{"compound": "sphalerite-type Al0.75Sc0.25N with 12.5% Mg occupancy of the cation sites and a compensating vacancy fraction of 4.17% on the N sites", "system": "stress-free, one quasi-random Al30Sc12Mg6N46 cell", "method": "r2SCAN", "remark": "not checked against measurements", "energy relative to the wurtzite phase [meV per formula unit]": 115.3}
{"compound": "rs-ZnO with 25 cation% Li and 25 cation% Sc", "system": "stress-free, one quasi-random Zn24Li12Sc12O48 cell", "method": "LDA", "remark": "the same calculation in r2SCAN+rVV10 missed its lab check", "energy relative to the wurtzite phase [meV per formula unit]": -110.9}
{"compound": "layered hexagonal (held flat) AlN with Sc on 37.5% of the cation sites", "system": "stress-free, one quasi-random Al30Sc18N48 cell", "method": "HSE06 on r2SCAN+rVV10 geometries", "remark": "not checked against measurements", "energy relative to the wurtzite phase [meV per formula unit]": 54.7}
{"compound": "B1-phase Al0.75Sc0.25N with Ti occupying 18.8% of the cation sites and 6.25% of the cation sites vacant for charge compensation", "system": "stress-free, one quasi-random Al24Sc12Ti9N48 cell", "method": "HSE06 on r2SCAN+rVV10 geometries", "remark": "the same calculation in r2SCAN+rVV10 missed its lab check", "energy relative to the wurtzite phase [meV per formula unit]": -5.2}